DFT results

DFT-r2SCAN predicts that FeLi4As2 in Immm has an average volume per atom of 24.6 Å^3/atom.

optPBE-vdW predicts that Sn2HgZnCu4Se6Te2 in Cm (-1.5% strain applied along the [010] axis) has an average volume per atom of 26.5 Å^3/atom.